Calculated properties

Task: estimate the r²SCAN with HSE06 band edges result for Fe on Sc's site in Ca2ScSbO6 (P21/c) (remark: further charges may be stable).
Answer: (2+/+) charge transition level above the VBM 1.23 eV, (2+/+) charge transition level below the CBM 4.56 eV, (+/0) charge transition level above the VBM 1.29 eV, donor ionization energy (+/0) 4.49 eV, acceptor ionization energy (0/-) 3.85 eV and (0/-) charge transition level below the CBM 1.93 eV

Task: estimate the r²SCAN with HSE06 band edges result for a gallium dopant on a tin site (Ga_Sn) in tin disulfide (Fd-3m).
Answer: number of unpaired electrons in the +1 charge state 0.00, number of unpaired electrons in the 0 charge state 1 and number of unpaired electrons in the -1 charge state 0.00

Q: What does r²SCAN+rVV10 give for ISeY (Pmmn)?
A: The layer thickness d (between outermost atomic centres) is 6.66 Å, the d_interlayer (bulk) is 8.85 Å and the shortest distance between atoms in adjacent layers is 4.19 Å.

Task: estimate the r2SCAN result for Hf3O8Zr (112) (I-42m) (terminated by 2 O, with 2 O and Hf3Zr beneath, from the bulk band edges).
Answer: E_vac − E_VBM 7.56 eV

Q: What does r²SCAN+U give for orthorhombic lanthanum ferrite (001) (Pnma) (terminated by 2 O, with O beneath)?
A: The unoccupied surface-state position below the conduction band edge is 0.14 eV and the tensile surface stress τ averaged over in-plane directions is 2.5 N/m.

Q: What does r2SCAN give for BiCaFO2 (001) (P21/m) (Bi-terminated, with O beneath)?
A: The surface energy is 0.67 J/m^2.

Q: What does r²SCAN with HSE06 band edges give for an antimony dopant on a germanium site (Sb_Ge) in CuGeLa3S7 (P63) (in the growth regime where the defect forms most readily)?
A: The defect formation energy of the +1 charge state for EF at the valence band edge is -0.91 eV, the defect formation energy of the 0 charge state for EF at the valence band edge is 0.68 eV and the defect formation energy of the -1 charge state for EF at the valence band edge is 2.42 eV.

Task: estimate the HSE06 result for migration of the Zn_Al–V_Al pair in aluminum arsenide (q = -4) (remark: The guest and the vacancy have formal charges of one sign, so they may repel, and be kept together only by the definition).
Answer: ΔEm for 3D migration 1.76 eV and energy of the highest saddle point for an impurity jump 1.45 eV